According to PBE0@PBE, a sheet of Sb₂Se₂Te has a CBM depth below vacuum of 4.31 eV.
At the rVV10 level, tin lead oxide (SnPb₃O₄) (I4mm, No. 107) shows a cell volume per atom of 20.3 Å³ per atom.